Simulation summary

Compound & Symmetry & Case & Method & Remark & Result & experiment \\
\hline
tetragonal TiPdAu & No. 107 & -1.5% biaxial strain in the (110) plane & HSE & - & density of states within about 0.2 eV of the Fermi level 0.330 states/eV per atom; mean Fermi velocity 5.334 10⁵ m/s; energy relative to the unstrained cell 8.597 meV/atom; mean in-plane stress, positive in tension -6.094 GPa & - \\
Ti2IrSi3 & P4/mmm & on the lattice of Ru2IrSi3 & r²SCAN & - & resistivity times mean free path, ρλ (along c) 13.73 10⁻¹⁶ Ω m² & - \\
orthorhombic GaAl3As4 & No. 25 & - & r²SCAN & - & calculated band gap 1.80 eV & Ga0.25Al0.75As (alloy, F-43m): band gap 2.0 eV (300 K, indirect, Schottky barrier photoresponse) \\
triclinic In6Te3SeS2 & No. 1 & - & PBEsol+D3 & doubtful: it includes the strain energy of another functional's geometry & energy of mixing from In2TeSe and In2TeS in the Cm structure -0.006 meV/atom & - \\
tetragonal CoMn2Ni & No. 123 & - & GGA-PBEsol & not the ground state & net moment 0.61 μB per atom & - \\
tetragonal AuRhCu2 & No. 123 & - & PET-OMAD-S (machine-learned potential) & doubtful: it relaxed to a cell whose proportions differ from the given one's by over 8% & bulk modulus 181 GPa & - \\
BaCdW2O8 & I-4m2 & - & DSH & - & calculated band gap 6.52 eV & - \\
Sr3AuN & Pm-3m & - & GGA-PBEsol & without LO-TO splitting & top optical phonon 233 cm⁻¹ & - \\
Cd4HgS2Se3 & R3m & - & vdW-DF2 & - & volume 30.9 Å³ per atom & - \\
orthorhombic Lu2HfC2 & No. 71 & - & GGA-PBEsol & - & density of states within about 0.4 eV of the Fermi level 0.438 states/eV per atom; highest zone-centre vibration of the computed cell 606.4 cm⁻¹ & - \\
tetragonal TiAlC2 & No. 123 & - & PET-OMAD-S (machine-learned potential) & - & shear modulus (Hill average) 83.15 GPa; Young's modulus (Hill average) 225.0 GPa; elastic constant C11 403.0 GPa; elastic constant C12 208.2 GPa; elastic constant C13 166.3 GPa; elastic constant C33 410.4 GPa & - \\
tetragonal Sc5Co4Ni & No. 123 & - & HSE & - & volume 16.4 Å³ per atom & - \\
tetragonal Ni2Ag2SnSb & No. 99 & - & HISS+SOC & - & calculated band gap 0.00 eV & - \\
monoclinic Pb2ZnSe3 & No. 9 & on the lattice of Cd2ZnSe3 & GGA-PBEsol & - & lowest optical phonon at the zone centre (negative if imaginary) 28.49 cm⁻¹ & - \\
tetragonal Pb2Hg3Te5 & No. 119 & on the lattice of Cd2Hg3Te5 & GW (G0W0@r²SCAN) & - & calculated smallest direct gap 1.142 eV & - \\
tetragonal CaSiN2 (calcium silicon nitride) & No. 122 & - & GGA-PBEsol & - & bulk modulus 143 GPa & - \\
tetragonal AlNbO4 (aluminum niobate) & No. 109 & - & r²SCAN & - & mean electron mass 2.00 electron masses & - \\
monoclinic fergusonite lutetium niobate & - & - & Hartree-Fock+SOC & - & calculated band gap 13.85 eV & - \\
trigonal NiCo2Ge2 & No. 156 & - & PET-OMat-S (machine-learned potential) & - & lowest optical phonon at the zone centre (negative if imaginary) 92.95 cm⁻¹ & - \\
cubic Rb2LiSb & No. 216 & - & HSE & - & density 3.623 g/cm³; mean distance to the nearest neighbour 3.546 Å; lattice constant a 8.190 Å; mean distance from the Rb site to its 8 nearest neighbours 3.546 Å & - \\
trigonal HgBe3Se3Te & No. 156 & - & r²SCAN & - & energy of formation -0.55 eV per atom & - \\
orthorhombic SnGe4 & No. 74 & +2.4% biaxial strain in the (100) plane & r²SCAN & - & lowest optical phonon at the zone centre (negative if imaginary) 50.89 cm⁻¹ & - \\
Y2Sc3N5 & R3m & - & GGA-PBEsol & doubtful & hole mass (harmonic mean over directions) 1.719 m_e & - \\
orthorhombic BaAu2SnSe4 & No. 23 & - & GGA-PBEsol & - & bulk modulus 30 GPa & - \\
rhombohedral Sn3Si2 & No. 160 & - & r²SCAN & - & volume 28.7 Å³ per atom & - \\
tetragonal MgCu2SiTe4 & No. 121 & - & r²SCAN & - & lowest optical phonon at the zone centre (negative if imaginary) 52.76 cm⁻¹ & - \\
rhombohedral KSmSe2 & No. 166 & at 1 GPa & GGA-PBEsol & - & volume 28.7 Å³ per atom & - \\
monoclinic LaAlTe2 & No. 6 & - & PET-OMat-S (machine-learned potential) & without LO-TO splitting & top optical phonon 270 cm⁻¹ & - \\
rhombohedral boron nitride & - & - & HSE06+BSE & - & binding energy of the lowest direct exciton 0.829 eV; energy of the lowest bright exciton 5.188 eV; refractive index at 589 nm with excitons 2.194 & BN (4-coordinated): refractive index 2.117 (at 589 nm); BN (hexagonal, P63/mmc): exciton binding energy 130 meV, or 0.13 eV \\
monoclinic CaMg2Ga2N4 & No. 8 & - & vdW-DF-cx+U & - & calculated smallest direct gap 1.734 eV & - \\
Pt4AuCu & P4/mmm & - & HSE12s & - & calculated band gap 0.00 eV & - \\
monoclinic NbSe2 (niobium diselenide) & No. 12 & - & r²SCAN+D3(BJ) & - & mean distance from the Se site to its 3 nearest neighbours 2.598 Å & - \\